DFT results

We ran HSE12s on Cu6SnO8 (space group Fm-3m) (remark: doubtful: the run may have ended in a false, metastable or unconverged electronic or spin state) and found that its density of states N(E) averaged over approximately E_F ± 0.4 eV is 0.330 states/eV per atom.
We ran PBEsol on the (100) facet of HNaSb2Sr3 (space group Immm) (11.8 Å slab) and found that its surface energy is 0.89 J m-2.
We ran r2SCAN on Al_Ga^{0} (4-fold site) in Al4Ca2Ga3Zn (space group P-4m2) (30-atom supercell) and found that its avg. 1NN radial relaxation around the defect (+ outward, − inward) is 0.031 angstrom and its maximum change in position of a host atom is 0.059 angstrom.
We ran BEEF-vdW on CoSiZr (space group Pnma) and found that its density of states N(E) averaged over approximately E_F ± 0.4 eV is 0.721 states/eV per atom.
We ran OFR2 on the (110) facet of Al2CaZn2 (space group P4/nmm) (4.1 Å slab) and found that its density of states N(E) averaged over approximately E_F ± 0.2 eV is 0.535 states/eV per atom.
When Be2MgSe3 (space group Cc) is calculated with PBEsol, the calculated lowest direct bandgap is 2.787 eV.
When H_i^{0} in Sn2Zn (space group Fm-3m) (supercell of 24 atoms, under tin-rich conditions) is calculated with r2SCAN+SOC, the defect formation energy is 1.13 eV.
When the (100) facet of Au3Sc (space group Pmmn) (7.2 Å slab) is calculated with HSE03, the E_vac − E_F is 4.40 eV.